Ce:ZrO2 in the monoclinic P21/c structure at 12.5% cation substitution, the dopants filling consecutive adjacent cation planes normal to the polar phase's c axis, stress-free, Zr28Ce4O64 cell; LDA (remark: not checked against measurements); shortest pseudocubic lattice parameter: 5.135 Å; second-longest pseudocubic lattice parameter: 5.229 Å; long-axis lattice parameter of the pseudocubic cell: 5.279 Å
tetragonal HfO2:Sc,W (P42/nmc, 6.25% Sc and 3.12% W relative to all cations), stress-free, one quasi-random Hf29Sc2WO64 cell; r2SCAN+rVV10 (remark: not checked against measurements); shortest pseudocubic lattice parameter: 5.047 Å; second-longest pseudocubic lattice parameter: 5.048 Å; long-axis lattice parameter of the pseudocubic cell: 5.172 Å
tetragonal (P42/nmc) HfO2 with Ba on 3.12% of the cation sites and compensating vacancies on 1.56% of the O sites, stress-free, one quasi-random Hf31BaO63 cell; r2SCAN+rVV10 (remark: not checked against measurements; the tetragonal cell is distorted, and is tetragonal only on average); shortest pseudocubic lattice parameter: 5.091 Å; second-longest pseudocubic lattice parameter: 5.103 Å; long-axis lattice parameter of the pseudocubic cell: 5.128 Å
ZrO2:Sc,Nb (12.5 and 12.5 cat%, respectively) in the monoclinic P21/c phase, stress-free, one quasi-random Zr24Sc4Nb4O64 cell; r2SCAN+rVV10 (remark: not checked against measurements); shortest pseudocubic lattice parameter: 5.095 Å; second-longest pseudocubic lattice parameter: 5.200 Å; long-axis lattice parameter of the pseudocubic cell: 5.263 Å
yttrium-doped HfO2, monoclinic P21/c polymorph, 18.8% cation-site substitution, 4.69% of O sites vacant as compensation, stress-free, one quasi-random Hf26Y6O61 cell; r2SCAN+rVV10; shortest pseudocubic lattice parameter: 5.171 Å; second-longest pseudocubic lattice parameter: 5.199 Å; long-axis lattice parameter of the pseudocubic cell: 5.311 Å
Ga-doped tetragonal (P42/nmc) Hf0.5Zr0.5O2 with Ga on 12.5% of cation sites and compensating vacancies on 3.12% of O sites, clamped to the polar phase's (001) plane at 0% biaxial strain, in its own lowest orientation, one quasi-random Hf14Zr14Ga4O62 cell; PBEsol (remark: not checked against measurements; the tetragonal cell is distorted, and is tetragonal only on average); shortest pseudocubic lattice parameter: 5.013 Å; second-longest pseudocubic lattice parameter: 5.049 Å; long-axis lattice parameter of the pseudocubic cell: 5.244 Å
Cr-doped tetragonal (P42/nmc) Hf0.5Zr0.5O2 with Cr on 12.5% of cation sites and compensating vacancies on 3.12% of O sites, stress-free, one quasi-random Hf14Zr14Cr4O62 cell; r2SCAN+rVV10 (remark: not checked against measurements; the tetragonal cell is distorted, and is tetragonal only on average); shortest pseudocubic lattice parameter: 5.041 Å; second-longest pseudocubic lattice parameter: 5.063 Å; long-axis lattice parameter of the pseudocubic cell: 5.132 Å
25 cat% Zr-doped t-HfO2 (P42/nmc) with dopants filling, one after another, neighboring cation layers normal to the polar-phase a axis, stress-free, Hf24Zr8O64 cell; HSE06; shortest pseudocubic lattice parameter: 5.062 Å; second-longest pseudocubic lattice parameter: 5.062 Å; long-axis lattice parameter of the pseudocubic cell: 5.190 Å
non-polar orthorhombic (Pbcn) HfO2 with Al on 12.5% of the cation sites and compensating vacancies on 3.12% of the O sites, with the dopants filling adjacent cation planes in turn, normal to the polar phase's b axis, stress-free, Hf28Al4O62 cell; r2SCAN (remark: not checked against measurements); shortest pseudocubic lattice parameter: 4.841 Å; second-longest pseudocubic lattice parameter: 5.212 Å; long-axis lattice parameter of the pseudocubic cell: 5.654 Å
tetragonal ZrO2:Y,Nb (P42/nmc, 6.25% Y and 6.25% Nb relative to all cations), clamped to the polar phase's (001) plane at -2% biaxial strain, in its own lowest orientation, one quasi-random Zr28Y2Nb2O64 cell; LDA (remark: not checked against measurements); shortest pseudocubic lattice parameter: 4.923 Å; second-longest pseudocubic lattice parameter: 5.099 Å; long-axis lattice parameter of the pseudocubic cell: 5.112 Å
non-polar orthorhombic (Pbcn) HfO2 with Al on 6.25% of the cation sites and compensating vacancies on 1.56% of the O sites, with the dopants filling adjacent cation planes in turn, normal to the polar phase's b axis, stress-free, Hf30Al2O63 cell; PBEsol (remark: not checked against measurements); shortest pseudocubic lattice parameter: 4.898 Å; second-longest pseudocubic lattice parameter: 5.166 Å; long-axis lattice parameter of the pseudocubic cell: 5.656 Å
tetragonal (P42/nmc) Hf0.5Zr0.5O2 co-doped with La on 6.25% and Ti on 3.12% of the cation sites, with compensating vacancies on 1.56% of the O sites, stress-free, one quasi-random Zr15Hf14La2TiO63 cell; HSE06 (remark: not checked against measurements; the tetragonal cell is distorted, and is tetragonal only on average); shortest pseudocubic lattice parameter: 5.109 Å; second-longest pseudocubic lattice parameter: 5.129 Å; long-axis lattice parameter of the pseudocubic cell: 5.206 Å
HfO2:Sr (monoclinic P21/c, Sr = 6.25% of cations, compensating V_O = 3.12% of O sites, adjacent cation planes ⊥ polar-phase b filled sequentially with Sr), stress-free, Hf30Sr2O62 cell; HSE06 (remark: not checked against measurements); shortest pseudocubic lattice parameter: 5.138 Å; second-longest pseudocubic lattice parameter: 5.231 Å; long-axis lattice parameter of the pseudocubic cell: 5.328 Å
antipolar orthorhombic (Pbca) HfO2 with Si on 6.25% of the cation sites, clamped to the polar phase's (001) plane at +3% biaxial strain, in its own lowest orientation, one quasi-random Hf30Si2O64 cell; LDA (remark: not checked against measurements); shortest pseudocubic lattice parameter: 4.820 Å; second-longest pseudocubic lattice parameter: 5.097 Å; long-axis lattice parameter of the pseudocubic cell: 5.363 Å
nitrogen-doped ZrO2, monoclinic P21/c polymorph, 3.12% anion-site substitution, 1.56% of O sites vacant as compensation, clamped to the polar phase's (001) plane at +2% biaxial strain, in its own lowest orientation, Zr32O61N2 cell; PBEsol (remark: not checked against measurements); shortest pseudocubic lattice parameter: 5.153 Å; second-longest pseudocubic lattice parameter: 5.155 Å; long-axis lattice parameter of the pseudocubic cell: 5.357 Å
Sm-doped antipolar orthorhombic Pbca HfO2 with 6.25% Sm on the cation sites and 1.56% charge-compensating O vacancies on the O sites, stress-free, one quasi-random Hf30Sm2O63 cell; r2SCAN+rVV10 (remark: not checked against measurements); shortest pseudocubic lattice parameter: 5.031 Å; second-longest pseudocubic lattice parameter: 5.079 Å; long-axis lattice parameter of the pseudocubic cell: 5.241 Å
tin-doped ZrO2, antipolar orthorhombic phase (Pbca), dopant concentration 3.12% of cation sites, stress-free, one quasi-random Zr31SnO64 cell; r2SCAN+rVV10 (remark: not checked against measurements); shortest pseudocubic lattice parameter: 5.031 Å; second-longest pseudocubic lattice parameter: 5.082 Å; long-axis lattice parameter of the pseudocubic cell: 5.258 Å
monoclinic (P21/c) Hf0.5Zr0.5O2 with Mg on 3.12% of the cation sites and compensating vacancies on 1.56% of the O sites, clamped to the polar phase's (111) plane at -2% biaxial strain, in its own lowest orientation, one quasi-random Zr16Hf15MgO63 cell; r2SCAN (remark: not checked against measurements; the monoclinic phase is strongly distorted); shortest pseudocubic lattice parameter: 5.055 Å; second-longest pseudocubic lattice parameter: 5.166 Å; long-axis lattice parameter of the pseudocubic cell: 5.361 Å
W-doped nonpolar orthorhombic HfO2 (Pbcn) with 6.25% W and 3.12% compensating vacancies, both as fractions of the cation sites, stress-free, one quasi-random Hf29W2O64 cell; PBEsol (remark: not checked against measurements); shortest pseudocubic lattice parameter: 4.941 Å; second-longest pseudocubic lattice parameter: 5.142 Å; long-axis lattice parameter of the pseudocubic cell: 5.608 Å
Ba-doped tetragonal (P42/nmc) Hf0.5Zr0.5O2 with Ba on 3.12% of cation sites and compensating vacancies on 1.56% of O sites, clamped to the polar phase's (111) plane at +2% biaxial strain, in its own lowest orientation, one quasi-random Zr16Hf15BaO63 cell; r2SCAN (remark: not checked against measurements; the tetragonal cell is distorted, and is tetragonal only on average); shortest pseudocubic lattice parameter: 5.150 Å; second-longest pseudocubic lattice parameter: 5.178 Å; long-axis lattice parameter of the pseudocubic cell: 5.212 Å
antipolar orthorhombic (Pbca) HfO2 with Gd on 6.25% of the cation sites, Si on 3.12% of the cation sites and compensating vacancies on 1.56% of the O sites, stress-free, one quasi-random Hf29Gd2SiO63 cell; LDA (remark: not checked against measurements); shortest pseudocubic lattice parameter: 4.971 Å; second-longest pseudocubic lattice parameter: 5.023 Å; long-axis lattice parameter of the pseudocubic cell: 5.176 Å
Hf0.5Zr0.5O2:La,F (P21/c monoclinic) with 12.5% cation-site La and 6.25% anion-site F, stress-free, one quasi-random Hf14Zr14La4O60F4 cell; PBEsol (remark: not checked against measurements); shortest pseudocubic lattice parameter: 5.224 Å; second-longest pseudocubic lattice parameter: 5.229 Å; long-axis lattice parameter of the pseudocubic cell: 5.374 Å
tetragonal (P42/nmc) Hf0.5Zr0.5O2 with Ti on 6.25% of the cation sites, clamped to the polar phase's (001) plane at -2% biaxial strain, in its own lowest orientation, one quasi-random Hf15Zr15Ti2O64 cell; r2SCAN (remark: not checked against measurements; the tetragonal cell has distorted in this method); shortest pseudocubic lattice parameter: 4.930 Å; second-longest pseudocubic lattice parameter: 5.160 Å; long-axis lattice parameter of the pseudocubic cell: 5.167 Å
Sr-doped tetragonal (P42/nmc) HfO2 with Sr on 3.12% of cation sites and compensating vacancies on 1.56% of O sites, clamped to the polar phase's (111) plane at +2% biaxial strain, in its own lowest orientation, one quasi-random Hf31SrO63 cell; LDA (remark: not checked against measurements; the tetragonal cell is distorted, and is tetragonal only on average); shortest pseudocubic lattice parameter: 5.040 Å; second-longest pseudocubic lattice parameter: 5.055 Å; long-axis lattice parameter of the pseudocubic cell: 5.160 Å